Crystal	System	Theory	Remark	N 1s core-level binding energy (CLBE, from the surface's pre-adsorption vacuum level, aligned to one measured peak) [eV]
bare m-HfO2(-111) surface	N atom (bonded to H, N and C) of intact adsorbed benzotriazole, coverage 0.76 per nm²	r²SCAN ΔSCF on r²SCAN+rVV10 geometries	its lab check passed, but had no case like this; at best metastable, as a reacted form is lower	407.71